With LAK on r²SCAN geometries, we obtain for an H atom (neighbours In at 1.86 Å (which has 6 O), In at 2.11 Å (3 O); nearest O at 2.47 and 2.62 Å) at an O vacancy with one H 2.6 Å away (charge -1; as H on metal; the missing O was bonded to 2 In and 1 Ga; the metals nearest to the vacant site are In at 1.4 Å, In at 1.9 Å, Ga at 2.2 Å, In at 3.4 Å and In at 3.4 Å) in amorphous indium-gallium oxide (2:1 In:Ga) (remark: such values missed their lab check, which had only other elements; a learned potential made the glass; metals trap two of the electrons, and in HSE06 such forms are almost never as stable as charge +1) a C_Q (e²qQ/h) of ²H of 0.042 MHz and an electric field gradient asymmetry parameter of 0.19.